Calculated properties

r2SCAN + transition-state theory with r2SCAN vibrations run on LaSi2 (space group I4_1/amd, no. 141), 0.2 atomic percent excess lanthanum (remark: this method missed its lab check on diffusion in compounds; leaves out a mechanism that could be faster; a lower path may exist) finished: Arrhenius activation energy at 300 °C of the net-transport (not tracer) diffusivity of La (in the basal plane) = 4.11 eV, log10 of the net-transport (not tracer) diffusivity of La in cm²/s at 100 °C (in the basal plane) = -54.6, log10 of the net-transport (not tracer) diffusivity of La in cm²/s at 300 °C (in the basal plane) = -35.2, log10 of the net-transport (not tracer) diffusivity of La in cm²/s at 400 °C (in the basal plane) = -29.8, prefactor of the net-transport (not tracer) diffusivity of La (in the basal plane) = 8 cm²/s, activation volume of the net-transport (not tracer) diffusivity of La (in the basal plane) = 2.59 atomic volumes